First-principles data

Aluminum incorporated on the zinc sublattice (site 1 of 2) in CdZn2In2O6 (space group R3m, no. 160) (1/8 substitution) was studied in PET-OMat-S (machine-learned potential), where its substitution energy equals -3.71 eV. Within PET-OMat-S (machine-learned potential), Ru2Al3 (001) (space group I4/mmm, no. 139) (14.4 Å thin film) is found to have a surface energy of 1.16 J/m². Within r²SCAN, a neutral sodium-site vacancy in NaSi2 (space group P4132, no. 213) (24-atom supercell, Na-rich conditions) is found to have a formation energy of 1.98 eV. Within MACE-MPA-0 (machine-learned potential), iron incorporated on the molybdenum sublattice (next to 6 Se) in MoSSe (space group P-6m2, no. 187) (1/8 substitution) (remark: doubtful: it includes the strain energy of another functional's geometry) is found to have a substitution energy of 1.99 eV. Within GGA-PBE, B2 AlRh (remark: doubtful) is found to have a density of states within about 0.4 eV of the Fermi level of 0.306 states/eV per atom. A slab model of the (11-20) surface of CoNiSi4 (approximately 9 Å thick, {110} in cubic notation) was studied in GGA-PBE, where its work function equals 4.97 eV. Within GGA-PBE, InGaSe3 (11-20) (space group R3c, no. 161) (3.4 Å thin film) is found to have a mean distance to the nearest neighbour of 2.454 Å, a distance between the film's outermost nuclei of 4.122 Å and a shortest distance between two atoms of 2.383 Å. Within GGA-PBEsol, ruthenium incorporated on the iron sublattice (next to 4 Fe and 8 Pt) in Fe5Pt2Ni3 (space group P4/mmm, no. 123) (20% Ru doping) is found to have a lattice constant a of 2.607 Å, a lattice constant c of 17.83 Å, a mean distance from the doped site to its 12 nearest neighbours of 2.681 Å and a change in volume per atom of 1.694 %. Within GGA-PBEsol, a neutral indium antisite on the cobalt site in Co3In2S2 (space group R-3m, no. 166) (28-site supercell) is found to have a density of states within about 0.4 eV of the Fermi level of 0.548 states/eV per atom. Within LAK, wurtzite boron phosphide (remark: doubtful: it includes the strain energy of another functional's geometry) is found to have a formation energy of -0.48 eV per atom. Experiment gives BP (cubic, F-43m) a formation enthalpy of -29 kcal/mol (295 K, from violet phosphorus). Within GGA-PBEsol, CoPtNi (100) (space group P4/nmm, no. 129) (3.9 Å thin film) is found to have a mean distance to the nearest neighbour of 2.385 Å, a distance between the film's outermost nuclei of 2.862 Å and a shortest distance between two atoms of 2.238 Å. A neutral N vacancy in W2MoN3 (space group R32) (24-atom cell, from the pure elements) was studied in PET-MAD-S 1.6 (machine-learned potential), where its formation energy equals 0.85 eV. Within GGA-PBEsol, Ni substituting for Pt in Ru2Pt (space group R32) (25% Ni) is found to have a lattice constant a of 4.669 Å, a lattice constant c of 12.89 Å, a mean distance from the doped site to its 12 nearest neighbours of 2.650 Å and a change in volume per atom of -2.496 %. Within revTPSS, Bi substituting for Ti (site 1 of 2) in ZrTi4N5 (space group Immm) (25% Bi) is found to have a density of states within about 0.4 eV of the Fermi level of 0.392 states/eV per atom. A neutral Li interstitial in anatase-type SnO2 (space group I41/amd) (30-atom cell, O-rich) was studied in GGA-PBEsol (remark: doubtful: it includes the strain energy of another functional's geometry), where its formation energy equals -2.34 eV. B20 manganese monosilicide (001) (4.5 Å thin film) was studied in DFT-LDA (remark: doubtful: it includes the strain energy of another functional's geometry), where its surface energy equals 2.46 J/m².